First-principles data

orthorhombic Bi2Cs3Pb (Ibam); r2SCAN+rVV10; daylight transmission at 10 nm thickness 39 %; hyperbolic window width 0.23 eV; mean ε2 over 800–2500 nm (interband only, no Drude term) 5.2
BaPt4Sn2 (I4/mcm); DFT (r2SCAN); number of 5p electrons per barium atom in filled states 6.0; DOS-weighted average of E − EF over occupied Ba 5p states -13.50 eV; number of 5d electrons per platinum atom in filled states 9.2; DOS-weighted average of E − EF over occupied Pt 5d states -3.09 eV; number of 5s electrons per tin atom in filled states 1.5; DOS-weighted average of E − EF over occupied Sn 5s states -8.10 eV
Na2Mo3Te3O16 (C2); DFT (r2SCAN); elastic constant C44 20.1 GPa; elastic constant C55 27.1 GPa; elastic constant C66 26.4 GPa; elastic constant C15 -6.2 GPa; elastic constant C25 2.0 GPa; elastic constant C35 -2.0 GPa
MgNbIrCu (F-43m); DFT (r2SCAN); bare conduction-electron plasma energy Ep 3.14 eV; position of the lowest plasmon resonance 14.71 eV; plasmonic quality factor −ε1/ε2 at 633 nm 0.02; solar absorptance αs (opaque) 45 %; daylight transmission at 10 nm thickness 21 %; mean ε2 over 800–2500 nm (interband only, no Drude term) 30
monoclinic Se2TeZr (P21/m); r2SCAN+rVV10; Vzz(Zr) 1.29 ×10²¹ V/m²; Zr quadrupolar asymmetry parameter ηQ 0.63; unsigned quadrupole coupling constant (QCC) of Zr 5.50 MHz; highest zero-field quadrupole resonance frequency of the Zr nuclei 1.55 MHz; Vzz(Te) 79.9 ×10²¹ V/m²; Te quadrupolar asymmetry parameter ηQ 0.04
orthorhombic Mg5Sb4 (Cmce); DFT (r2SCAN); bare conduction-electron plasma energy Ep 1.66 eV; lowest principal unscreened plasma frequency 1.26 eV; position of the lowest plasmon resonance 14.22 eV; solar absorptance αs (opaque) 54 %; daylight transmission at 10 nm thickness 22 %; hyperbolic window width 0.00 eV
tetragonal CoMg14MnO16 (P4/mmm); r2SCAN+U; Vzz(Co) 10.7 ×10²¹ V/m²; Co quadrupolar asymmetry parameter ηQ 0.07; unsigned quadrupole coupling constant (QCC) of Co 109 MHz; highest zero-field quadrupole resonance frequency of the Co nuclei 23.3 MHz; Vzz(Mn) -1.86 ×10²¹ V/m²; Mn quadrupolar asymmetry parameter ηQ 0.00
rhombohedral Cr3FeMn2O8 (R-3m); r2SCAN+U; elastic constant C11 282 GPa; elastic constant C12 141 GPa; elastic constant C13 129 GPa; elastic constant C33 291 GPa; elastic constant C44 56.6 GPa; elastic constant C14 17.2 GPa